We ran TASK on an O vacancy near the interface of SiO2 on Si0.75Ge0.25(001) strained to Si (within a-SiO2, 2.1 Å beyond interface 2, first shell of 2 Si) (remark: one site in one model; shallow levels aren't counted) and found that its equilibrium defect charge state across the full band gap of Si0.75Ge0.25 is 0.00 e.
We ran HISS on a threefold-coordinated Si atom (neighbors Ge, O and Si) with H added near the interface of HfO2/SiO2 on Si0.75Ge0.25(001) biaxially strained to match Si (depth 0.6 Å in Si0.75Ge0.25 from interface 1, upper Si0.75Ge0.25(001)/SiO2 interface) (remark: one site in one model; shallow levels aren't counted; a lower structure may be missing) and found that its equilibrium defect charge state across the full band gap of Si0.75Ge0.25 is 0.00 e.